DFT results

double half-Heusler InNi2SbTi2 | r²SCAN shifted to the HSE06 gap | calculated energy difference ΔE (absorption onset minus band gap): 0.24 eV | absorption threshold for vertical transitions at α = 10 μm⁻¹: 1.30 eV | 589 nm absorption coefficient due to k-conserving transitions: 69 per μm | theoretical maximum power conversion efficiency of a 0.5 μm thick solar cell from direct absorption: 15.6 %
C14H18F6N2O2 in P-1 | r²SCAN+rVV10 | Vzz at the O nucleus: -14.8 ×10²¹ V/m² | oxygen electric field gradient (EFG) asymmetry parameter: 0.24 | size of the O NMR quadrupolar coupling CQ: 9.16 MHz | highest-frequency O NQR line: 2.72 MHz | Vzz at the N nucleus: -7.75 ×10²¹ V/m² | nitrogen electric field gradient (EFG) asymmetry parameter: 0.10
GaMn2NaSe4 in Pmn2_1 | r2SCAN meta-GGA | antiferromagnetic transition temperature: 143 K | MFA critical temperature Tc: 250 K | Curie-Weiss temperature θCW: -278 K | energy span of the magnon dispersion: 27 meV | spin-wave velocity along the fastest direction: 13 km s⁻¹ | minimum spin-wave velocity: 4.0 km s⁻¹
Ge4La2PtRh3 in P-4m2 | r2SCAN meta-GGA | Rh–Ge nearest-neighbor distance: 2.46 Å | Pt–Ge nearest-neighbor distance: 2.54 Å | La–Rh nearest-neighbor distance: 3.25 Å
CoCuTi2 in Fm-3m | r2SCAN meta-GGA | Ti–Co nearest-neighbor distance: 2.62 Å | Ti–Cu nearest-neighbor distance: 2.62 Å
Co4CuTi in F-43m | r2SCAN meta-GGA | minimum Co–Co interatomic distance: 2.33 Å | Co–Cu nearest-neighbor distance: 2.74 Å | Ti–Co nearest-neighbor distance: 2.74 Å
O8Pb5Te in P2_1/c | r2SCAN meta-GGA | conduction-band effective mass: 0.75 m_0
Ba4HgI5 in Immm | r²SCAN+rVV10 | number of electrons in occupied 5p states per Ba atom: 6.0 | occupied Ba 5p band centre relative to the VBM: -14.92 eV | number of electrons in occupied 5d states per Hg atom: 10 | occupied Hg 5d band centre relative to the VBM: -7.40 eV | number of electrons in occupied 5p states per I atom: 5.8 | occupied I 5p band centre relative to the VBM: -4.33 eV